First-principles data

At the r2SCAN level, a (11-20) film of RhPd (about 10 Å thick) shows an electronic DOS in a window of about ±0.2 eV centered on the Fermi energy of 1.695 states/eV per atom.

According to HSE06, MgY5Sc4 intermetallic (space group P4/mmm, #123) has an electronic DOS in a window of about ±0.2 eV centered on the Fermi energy of 1.335 states/eV per atom.

At the r2SCAN+rVV10 level, the (100) surface of ZrTiCu (space group P4/nmm) (6.1 Å film) shows an electronic DOS in a window of about ±0.2 eV centered on the Fermi energy of 1.210 states/eV per atom.

At the r2SCAN level, a (10-10) film of Nb2CoAl3 intermetallic (about 13 Å thick (on the ordered crystal's own axes), with Ti for the outermost Al) shows an electronic DOS in a window of about ±0.2 eV centered on the Fermi energy of 0.502 states/eV per atom.

According to r2SCAN, the (10-10) surface plane of molybdenum nickel arsenide MoNiAs (space group P-62m, #189) (10.3 Å film) has an electronic DOS in a window of about ±0.2 eV centered on the Fermi energy of 0.708 states/eV per atom.

At the r2SCAN+SOC level, the yttrium scandium selenide YScSe2 (space group R3m, #160) shows an electronic DOS in a window of about ±0.2 eV centered on the Fermi energy of 0.296 states/eV per atom and an average vF of 2.866 10⁵ m/s.

At the mBEEF level, the (010) surface plane of zirconium molybdenum silicide ZrMoSi (space group Pnma, #62) (5.2 Å film) shows an electronic DOS in a window of about ±0.2 eV centered on the Fermi energy of 0.924 states/eV per atom.

According to LDA, a (001) film of LuSn2 intermetallic (about 8 Å thick, with Sc for the outermost Lu) has an electronic DOS in a window of about ±0.2 eV centered on the Fermi energy of 0.554 states/eV per atom.

At the HISS level, the (10-11) surface of Mn3Ga4 (space group R-3m) (7.1 Å film) shows an electronic DOS in a window of about ±0.2 eV centered on the Fermi energy of 0.238 states/eV per atom, a spin polarisation near the Fermi level of -6.40 % and a highest spin moment of any atom of 4.283 μB.

At the HSE06 level, the zirconium titanium niobium nitride Zr2TiNb2N5 (space group I4mm, #107) (remark: doubtful) shows an electronic DOS in a window of about ±0.2 eV centered on the Fermi energy of 0.344 states/eV per atom.

At the HSE06 level, the (110) surface plane of TiMo8 intermetallic (space group I4/mmm, #139) (13.3 Å film) (remark: doubtful) shows an electronic DOS in a window of about ±0.2 eV centered on the Fermi energy of 0.543 states/eV per atom.

At the optB88-vdW level, a (11-20)-oriented Hf4AlC2Te surface (space group P-6m2, #187) (8.4 Å film) shows an electronic DOS in a window of about ±0.2 eV centered on the Fermi energy of 0.603 states/eV per atom.

According to LDA, the (11-20) surface plane of NbPtCu intermetallic (space group P-6m2, #187) (6.5 Å film) has an electronic DOS in a window of about ±0.2 eV centered on the Fermi energy of 0.849 states/eV per atom.

According to r2SCAN+SOC, Ag2Sn (space group I4/mmm) has an electronic DOS in a window of about ±0.2 eV centered on the Fermi energy of 0.324 states/eV per atom.

At the PBEsol level, the (11-20) surface of Ba2Pd6CuP (space group R-3m) (13.6 Å film) shows an electronic DOS in a window of about ±0.2 eV centered on the Fermi energy of 0.439 states/eV per atom.

According to r2SCAN, the (101) surface of BaPt4Al4 (space group I4/m) (8.2 Å film) (remark: doubtful) has an electronic DOS in a window of about ±0.2 eV centered on the Fermi energy of 0.395 states/eV per atom.